1. CoSi$_{2}$ (space group Fm-3m), Os in solid solution, rich limits from the elemental reference phases or the onset of spontaneous vacancy formation, neglecting secondary compound phases: r²SCAN (remark: this method missed its lab check; this route is in doubt) equilibrium E$_{a}$ for Co-vacancy-assisted diffusion from the ground-state site, Co-rich 5.02 eV, activation energy for Co-vacancy-mediated diffusion at equilibrium under Si-rich conditions, referenced to the most stable site 2.92 eV